Simulation summary

Within SevenNet-0 (machine-learned potential), a Ta-for-Pb substitution (TaPb) (site 2 of 2) in rhombohedral LiBiPb2O6 [R3, rhombohedral] (substitution level 1/6) is found to have a substitution energy of -7.1 eV. Within GGA-PBEsol, a neutral vacancy on the N sublattice (VN) (next to 3 Ge) in tetragonal ordered Ge2.5Si0.5N4 [I-4, tetragonal] (supercell of 28 atoms) (remark: doubtful: the moment doesn't fit the electron count, so bands are partly filled on this k-mesh) is found to have a total spin magnetic moment of the cell of 0.863 μB and a maximum local spin moment of 0.072 μB. Within GGA-PBEsol, a neutral Ti vacancy in HfTiN [Cmmm] (24-atom cell, from the pure elements) is found to have an E_form of 3.7 eV. monoclinic ordered NaAl0.5In0.5Si2O6 [C2, monoclinic] was studied in MACE-MPA-0 (machine-learned potential), where its shear modulus (VRH average) equals 62.23 GPa, its polycrystalline Young's modulus (Hill) equals 156.3 GPa, its Γ-point frequency of the computational cell's topmost phonon branch equals 1016 cm⁻¹, its formation energy referenced to the C2/c phases of NaInSi2O6 and NaAlSi2O6 equals 10.22 meV atom⁻¹, its polycrystalline Poisson's ratio ν (Hill average) equals 0.256 and its polycrystalline longitudinal sound velocity equals 7.231 km/s. Within GGA-PBE, cubic MnFeIn4O8 [F-43m, cubic] (remark: not the ground state; doubtful) is found to have a density of electronic states g(E) within roughly 0.4 eV on either side of the Fermi level of 0.226 states/eV per atom and a degree of spin polarisation around EF of -90.66 %. The (11-20) surface of GaAl3Sb4 [R3m] (4.4 Å film) was studied in GGA-PBE, where its ionization potential equals 5.0 eV. Within GGA-PBEsol, the (010) facet of monoclinic PdSeS [P21/c, monoclinic] (11.5 Å thin film) is found to have a surface formation energy of 0.6 J/m². The (11-20) facet of wurtzite indium(III) nitride [P63mc, hexagonal] (7.1 Å thin film) was studied in r²SCAN+D3(BJ) (remark: doubtful: it includes the strain energy of another functional's geometry), where its surface formation energy equals 1.7 J/m². The (110) facet of tetragonal RuFe2Ni [P4/mmm, tetragonal] (6.3 Å thin film) was studied in GGA-PBEsol, where its density of electronic states g(E) within roughly 0.2 eV on either side of the Fermi level equals 1.546 states/eV per atom, its degree of spin polarisation around EF equals -11.39 % and its maximum local spin moment equals 3.112 μB. Within HSE, a Cu-for-Cd substitution (CuCd) (3-fold site) in rhombohedral Cd2AsBr [R3m, rhombohedral] (substitution level 1/14) (remark: doubtful) is found to have a total spin magnetic moment of the cell of 2.991 μB. As substituting for Si (site 1 of 3) in Fe2GeSi [P-6m2] (1 in 9) was studied in GGA-PBEsol, where its density of electronic states g(E) within roughly 0.4 eV on either side of the Fermi level equals 0.816 states/eV per atom, its degree of spin polarisation around EF equals -57.75 %, its total spin magnetic moment of the cell equals 20.39 μB and its maximum local spin moment equals 1.201 μB. Within GGA-PBE, the (100) facet of monoclinic InGaO3 [C2/m, monoclinic] (19.1 Å thin film) is found to have an ionization potential of 6.7 eV. Within HSE06@PBE, a sheet of SnBiSbTe4 [P21/m] (1 layer) is found to have an ionization potential of 5.0 eV. Within rev-vdW-DF2, a sheet of GeSb2Se2Te2 [R3m] (1 layer) is found to have a ΔHf of -0.1 eV/atom. Within GGA-PBEsol, the (11-20) facet of wurtzite gallium(III) antimonide (8.6 Å thin film) is found to have an average distance from each atom to its closest neighbor of 2.626 Å, a separation of the film's two opposite outermost atomic planes of 6.969 Å and a shortest interatomic distance of 2.609 Å. Within PET-MAD-S 1.6 (machine-learned potential), monoclinic ordered AlP0.5Sb0.5 [Cm, monoclinic] is found to have a Γ-point frequency of the computational cell's topmost phonon branch of 409.8 cm⁻¹. Within GGA-PBEsol, the (11-20) facet of rhombohedral ordered Cd0.5Hg0.5Te [R3m, rhombohedral] (4.7 Å thin film) (remark: doubtful: it includes the strain energy of another functional's geometry) is found to have a surface formation energy of 0.2 J/m². Within r²SCAN, the (110) facet of cubic TiNbRu2 [Fm-3m, cubic] (6.6 Å thin film) (remark: doubtful: it includes the strain energy of another functional's geometry) is found to have a surface formation energy of 2.3 J/m². The (11-20) facet of rhombohedral ordered Cd0.5Zn0.5O [R3m, rhombohedral] (10.0 Å thin film) was studied in GGA-PBEsol, where its ionization potential equals 5.7 eV. A two-dimensional crystal of HfSn2STe4Se was studied in GGA-PBEsol, where its average distance from each atom to its closest neighbor equals 2.730 Å, its thickness d from the bottommost to the topmost atom equals 3.984 Å, its cell length a equals 3.784 Å, its b lattice parameter equals 20.92 Å, its average distance from Se to its 3 nearest neighbors equals 2.713 Å and its average distance from Te to its 3 nearest neighbors equals 2.925 Å. S substituting for Cl in matlockite-type BaFCl [P4/nmm] (1 in 8) was studied in GGA-PBE, where its calculated largest energy gap near the Fermi level equals 3.880 eV and its calculated energy separation between the highest filled and lowest empty states equals 0.520 eV. Au substituting for Zn in MgZnO2 [R-3m] (under -1.5% of biaxial strain in the (0001) plane ({111} on the underlying cubic axes), 25% Au) was studied in GGA-PBEsol, where its c equals 15.46 Å, its average nearest-neighbor distance at the 6-coordinate dopant site equals 2.275 Å and its volumetric strain based on volume per atom equals 4.421 %. Within r²SCAN, the (110) facet of monoclinic MnRhP4 [P2/m, monoclinic] (9.7 Å thin film) (remark: doubtful: it includes the strain energy of another functional's geometry) is found to have a surface formation energy of 1.3 J/m². The (100) facet of tetragonal Mn2Sb (dimanganese antimonide) [P4/nmm, tetragonal] (9.7 Å thin film) was studied in PET-OMat-S (machine-learned potential) (remark: not the ground state), where its surface formation energy equals 1.1 J/m².